Calculated properties

Calculations on Mo(PhEt)2 adsorbed on Mo(321) (PhEt: ethylbenzene) with rev-vdW-DF2 yield a shortest bond from adsorbate Mo to surface Mo of 2.58 Å, a shortest bond from adsorbate C to surface Mo of 2.19 Å, a shortest bond from adsorbate H to surface Mo of 2.17 Å, a longest C-C bond length within the adsorbate of 1.54 Å and a longest Mo-C bond length within the adsorbate of 2.69 Å.

Calculations on the Mo2N(001) slab (β phase, Mo/N termination) with Mo(NH)(OH)Cl adsorbed with rev-vdW-DF2 yield a shortest bond from adsorbate Mo to surface Mo of 2.57 Å, a shortest bond from adsorbate Cl to surface Mo of 2.50 Å, a shortest bond from adsorbate N to surface Mo of 2.05 Å, a shortest bond from adsorbate O to surface Mo of 2.13 Å, a Mo-Cl bond length within the adsorbate of 2.77 Å and a Mo-N bond length within the adsorbate of 1.87 Å.